Q: What does r²SCAN give for an O atom (bonded to 1 In, 1 Ga and 2 Zn; 3.21 Å from the defect) at an O vacancy holding two H (charge 0; as two H on metals; the missing O was bonded to 4 In; nearest metals In at 2.1 Å, In at 2.3 Å, In at 2.3 Å, In at 2.5 Å and Zn at 3.5 Å) in a-InGaZnO4 at a low density of 5.53 g/cm³ (remark: not checked against measurements; a learned potential made the glass; the structure isn't a minimum in HSE06; with the core hole its sign may differ)?
A: The O 1s BE shift (initial state only) vs. mean O BE of the defect-free film is -0.15 eV and the O 1s binding energy shift without final-state effects, relative to the same atom in the absence of the defect is 0.13 eV.

Task: estimate the PBE0-D3(BJ)//ωB97X-D3(BJ) result for gaseous RuF(CO)⁻ (triplet, anion of: carbonylfluororuthenium) (remark: the singlet is spin-contaminated, so the true gap is probably about twice this).
Answer: ΔE_elec(singlet − triplet) 0.36 eV

Task: estimate the RPBE//rev-vdW-DF2 result for CH3N(C)CH3 on Ru(0001) (remark: the same calculation in rev-vdW-DF2 missed its lab check).
Answer: formation energy relative to CH4(g), NH3(g) and H2(g) 3.43 eV

Q: What does HISS give for nitrogen-site germanium in beta-silicon nitride (3-fold Si-coordinated N site, mean distance 1.74 Å, total magnetic moment 1 μB for q = 0 and 0 μB for q = -1, metastable configuration for q = 0) (remark: one charge is never the lowest (negative U); it has rearranged away from the named sites; such values missed their lab check)?
A: The vertical optical emission energy, conduction band to defect, charge 0 before capture is 2.13 eV, the vertical electron photoionization energy of the defect in charge state -1 is 4.68 eV, the vertical luminescence energy for valence-band hole capture, initial defect charge -1 is 1.95 eV and the E_opt (vertical), hole photoionization to the valence band from charge 0 is 4.50 eV.

Q: What does harmonic transition-state theory on rev-vdW-DF2 give for the reaction Ni(tmeda)Cl2* → Ni(CH3N(CH3)CH2CHN(CH3)CH3)Cl2* + H* on Al/Ni-terminated NiAl(110) (tmeda: tetramethylethylenediamine) (remark: this method missed its lab check on barriers)?
A: The base-10 logarithm of the forward reaction rate constant in s⁻¹ at 200 °C is -7.6, the base-10 logarithm of the forward reaction rate constant in s⁻¹ at 300 °C is -3.9, the base-10 logarithm of the forward reaction rate constant in s⁻¹ at 400 °C is -1.3, the lg(k_rev/s⁻¹) at 300 °C, site-normalised, unit coverages is -9.1 and the log10 of the reactive sticking probability at 300 °C is -6.8.

Q: What does r²SCAN give for zirconium-site bismuth in monoclinic zirconia (P2_1/c) (net charge -1 e)?
A: The net Bader charge of one zirconium atom located 3.6 Å from the centre of the defect is 2.65 e, the net Bader charge of one oxygen atom located 3.7 Å from the centre of the defect is -1.30 e, the net Bader charge of one zirconium atom located 4.0 Å from the centre of the defect is 2.64 e, the net Bader charge of one oxygen atom located 4.3 Å from the centre of the defect is -1.30 e and the net Bader charge of one oxygen atom located 4.6 Å from the centre of the defect is -1.35 e.

Task: estimate the ωB97M(2)//PBE0-D3(BJ) result for the gas-phase reaction [Y(vinyl)3]2 → 2 Y(vinyl)3 (remark: not checked against measurements).
Answer: dissociation enthalpy at 298 K 212.1 kJ/mol

Task: estimate the r²SCAN result for interstitial H in amorphous Ga2O3 (charge +1, as a hydroxyl whose O is bonded to Ga at 1.96 Å, Ga at 2.15 Å, Ga at 2.25 Å, with the next O 1.99 Å from H) (remark: a learned potential made the glass; this method's wavenumbers just missed their lab check).
Answer: harmonic O–H stretch wavenumber 3502 cm-1, length of the O–H bond 0.979 angstrom and Bader charge of H 0.62 e

Q: What does HSE give for an In vacancy with added H near the interface of amorphous Al2O3 on amorphous In3GaZn2O8 (2.3 Å into the amorphous In3GaZn2O8 from interface 1) (remark: one site in one model; includes a wider rearrangement of the stack; the passivant doesn't stay bonded at the defect; its depth differs with its charge; not checked against measurements)?
A: The binding energy with respect to atomic H (positive = exothermic binding) at EF = EV of amorphous In3GaZn2O8 is 4.86 eV.

Q: What does rev-vdW-DF2 give for the dissociation of Mo(NH2)(OH)* into Mo(NH2)* and OH* on Mo/N-terminated β-Mo2N(001) (remark: this method puts whole depositions too far uphill; the program warned about an electronic state)?
A: The ΔE_rxn (species adsorbed separately) is 1.08 eV.

Task: estimate the LDA result for a perovskite SrTiO3 supercell of 8 formula units with 2 Ti replaced by Sc and 1 O removed (lowest-energy configuration found, zero stress, space group Pm) (remark: not checked against measurements; its symmetry isn't settled).
Answer: calculated bandgap 2.41 eV

Q: What does RPBE//rev-vdW-DF2 give for the OH* → H* + O* step on silicon-terminated C54-TiSi2(111)?
A: The barrier height from the adsorbed reactant to the transition state is 0.72 eV.